{"compound": "orthorhombic BeSiN2", "space_group": "Pna21", "method": "r2SCAN+rVV10", "theoretical largest energy gap near the Fermi level [eV]": 5.744, "theoretical E_LUMO − E_HOMO [eV]": 5.744}
{"compound": "rhombohedral Ru8PbB9", "space_group": "R3m", "system": "small pair separation", "method": "DFT-PBEsol", "remark": "doubtful: the cell, or its vacuum, may be too small for this result", "pairwise interaction energy ΔE_int (positive = repulsive) [eV]": -3.538}
{"compound": "rhombohedral TaTiV3W", "space_group": "R3m", "method": "r2SCAN+SOC", "density of electronic states g(E) within roughly 0.4 eV on either side of the Fermi level [states/eV per atom]": 1.255}
{"compound": "La3Pd8Cu", "space_group": "Cm", "method": "r2SCAN-L", "density of electronic states g(E) within roughly 0.4 eV on either side of the Fermi level [states/eV per atom]": 0.429}
{"compound": "triclinic LaNiCu2", "space_group": "P-1", "system": "(001)-oriented surface, 18.0-Å-thick slab", "method": "AM05", "workfunction [eV]": 3.43}
{"compound": "ZrAgAl", "space_group": "P63/mmc", "method": "DFT (LDA)", "remark": "doubtful: it includes the strain energy of another functional's geometry", "enthalpy of formation [eV/atom]": -0.32}
{"compound": "trigonal Ti2TaMo3", "space_group": "P3m1", "method": "EAM (force field)", "G_H [GPa]": 76.37, "Hill-averaged Young's modulus [GPa]": 200.9, "elastic stiffness c11 [GPa]": 300.3, "elastic stiffness c12 [GPa]": 138.1, "elastic stiffness c13 [GPa]": 114.7, "elastic stiffness c33 [GPa]": 298.0}
{"compound": "cubic ThRhSb", "space_group": "F-43m", "system": "(110)-oriented surface, 11.7-Å-thick slab", "method": "r2SCAN+SOC", "surface formation energy [J m⁻²]": 1.20}
{"compound": "orthorhombic ordered Ba0.5Sr0.5Sn2O3", "space_group": "Amm2", "method": "SCAN", "enthalpy of formation [eV/atom]": -2.02}
{"compound": "tetragonal ordered Zr0.5Ti0.5Pd", "space_group": "P4/mmm", "method": "WC", "density of electronic states g(E) within roughly 0.4 eV on either side of the Fermi level [states/eV per atom]": 1.073}
{"compound": "monoclinic MnB3", "space_group": "C2/m", "method": "WC", "theoretical energy gap [eV]": 0.00}
{"compound": "Ba3Pt7Pd2", "space_group": "C2/m", "system": "neutral Ba interstitial, 36-atom cell, from the pure elements", "method": "PET-OMat-S (machine-learned potential)", "remark": "doubtful: a label or description may not fit the structure that was computed", "formation energy [eV]": 3.87}
{"compound": "LaY4Au5", "system": "(110) surface slab, roughly 10 angstroms thick", "method": "hybrid DFT (HSE06)", "workfunction [eV]": 3.21}
{"compound": "orthorhombic IrCo2Ni3Si6", "space_group": "Pmm2", "system": "neutral iridium vacancy, simulation box of 48 atoms", "method": "DFT (r2SCAN)", "density of electronic states g(E) within roughly 0.4 eV on either side of the Fermi level [states/eV per atom]": 0.274, "degree of spin polarisation around E_F [%]": -20.56, "net magnetic moment of the simulation cell (spin only) [μ_B]": 4.351, "largest local spin magnetic moment μ_spin [μ_B]": 0.633}
{"compound": "tetragonal ordered GaP0.25As0.75", "space_group": "P-4m2", "system": "tellurium substitutional on phosphorus, 1 out of 4", "method": "DFT (LDA)", "remark": "doubtful: it includes the strain energy of another functional's geometry", "energy of substitution [eV]": 1.08}
{"compound": "trigonal W2MoSiC4", "space_group": "P3m1", "method": "DFT (r2SCAN)", "unit-cell parameter a [angstrom]": 3.128, "c-axis lattice parameter [angstrom]": 11.44}
{"compound": "orthorhombic Ag2HgSI2", "space_group": "Cmc21", "system": "(100)-oriented surface, 20.3-Å-thick slab", "method": "vdW-DF3-opt2", "ionisation energy [eV]": 6.01}
{"compound": "tetragonal TaNb2Si2", "space_group": "P4/mbm", "system": "(101)-oriented surface, 12.3-Å-thick slab", "method": "DFT (r2SCAN)", "density of electronic states g(E) within roughly 0.2 eV on either side of the Fermi level [states/eV per atom]": 0.553}
{"compound": "tetragonal Mg5Zn4Al4", "space_group": "I4/m", "method": "PBEsol+D3(BJ)", "remark": "doubtful: it includes the strain energy of another functional's geometry", "enthalpy of formation [eV/atom]": -0.02}
{"compound": "NbRhPtCu", "space_group": "I-4m2", "system": "(100) surface, 5.9 Å film", "method": "DFT-PBEsol", "workfunction [eV]": 4.74}
{"compound": "hexagonal LaZnSi", "space_group": "P-6m2", "method": "r2SCAN+SOC", "enthalpy of formation [eV/atom]": -0.72}
{"compound": "Rb2Li4SbBi", "space_group": "Pmm2", "system": "neutral Rb vacancy (site 2 of 2), 32-atom cell", "method": "DFT (r2SCAN)", "remark": "doubtful", "net magnetic moment of the simulation cell (spin only) [μ_B]": 0.499, "largest local spin magnetic moment μ_spin [μ_B]": 0.048}
{"compound": "monoclinic ordered In0.25Al0.625Ga0.125Te0.25Se0.25S0.5", "space_group": "Cm", "method": "TM", "remark": "doubtful: it includes the strain energy of another functional's geometry", "enthalpy of formation [eV/atom]": -0.55}
{"compound": "tetragonal Ba2SnBi2", "space_group": "P4/mbm", "method": "MGGAC", "remark": "doubtful", "density of electronic states g(E) within roughly 0.2 eV on either side of the Fermi level [states/eV per atom]": 0.377}
{"compound": "tetragonal MoIr3Al2", "space_group": "P4/mmm", "system": "(110)-oriented surface, 8.1-Å-thick slab", "method": "r2SCAN+SOC", "density of electronic states g(E) within roughly 0.2 eV on either side of the Fermi level [states/eV per atom]": 0.603}
{"compound": "rhombohedral Ta8Co3NiAl12", "space_group": "R-3m", "method": "MACE-MPA-0 (machine-learned potential)", "elastic stiffness c44 [GPa]": 104.4, "max. Γ phonon freq. (computed cell) [cm^-1]": 461.7, "formation energy referenced to the R-3m phases of Ta2NiAl3 and Ta2CoAl3 [meV/atom]": 0.694, "Poisson's ratio (Voigt–Reuss–Hill average)": 0.258, "longitudinal wave velocity of the polycrystalline aggregate [km/s]": 5.855, "transverse acoustic velocity v_T in polycrystalline form [km/s]": 3.343}
{"compound": "monoclinic ordered In0.875Al0.125As0.625Sb0.375", "space_group": "Pm", "system": "silicon substitutional on arsenic (site 1 of 5), 1 out of 10", "method": "DFT-PBEsol", "remark": "doubtful: it includes the strain energy of another functional's geometry", "energy of substitution [eV]": 1.31}
{"compound": "rock-salt hafnium carbide", "system": "aluminum substitutional on hafnium, 1 out of 16", "method": "DFT (r2SCAN)", "density of electronic states g(E) within roughly 0.4 eV on either side of the Fermi level [states/eV per atom]": 0.173}
{"compound": "cubic MgZrIrIn", "space_group": "F-43m", "system": "(110)-oriented surface, 4.6-Å-thick slab", "method": "HSE12s", "remark": "doubtful: the k-mesh, or the interpolation on it, may be too coarse", "workfunction [eV]": 3.85}
{"compound": "hexagonal LaScCu4", "space_group": "P6/mmm", "system": "(10-10)-oriented surface, 14.6-Å-thick slab", "method": "PET-OMAD-S (machine-learned potential)", "surface formation energy [J m⁻²]": 1.38}
{"compound": "Hf3Zr2S8Te2", "space_group": "P-3m1", "system": "P substituting for S (site 1 of 4), 1 in 32", "method": "BEEF-vdW", "density of electronic states g(E) within roughly 0.4 eV on either side of the Fermi level [states/eV per atom]": 0.197}
{"compound": "monoclinic yttrium monocarbide (YC)", "space_group": "C2/m", "system": "(010)-oriented surface, 3.5-Å-thick slab", "method": "hybrid DFT (HSE06)", "remark": "doubtful: it includes the strain energy of another functional's geometry", "surface formation energy [J m⁻²]": 1.29}